Simulation summary

Compound	Case	Functional	Remark	Initial-state O 1s binding-energy shift (relative to its element's mean in the defect-free film) [eV]	Initial-state O 1s binding-energy shift (relative to the same atom without the defect) [eV]
amorphous InGaZnO4	O atom (bonded to 1 Ga and 3 Zn; 3.41 Å from the defect) at interstitial H (charge -1; as a hydroxyl; nearest metals Zn at 2.3 Å, Ga at 2.4 Å, Zn at 2.6 Å, Ga at 2.7 Å and Zn at 2.7 Å)	DFT-r2SCAN	not checked against measurements; a learned potential made the glass; the structure isn't a minimum in HSE06; it may ionize in a larger cell; metals trap two of the electrons, and in HSE06 such forms are almost never as stable as charge +1; includes a lasting rearrangement of the glass; without the cell's charged background, about 0.2 eV higher per unit of positive charge; with the core hole its sign may differ	0.06	-0.21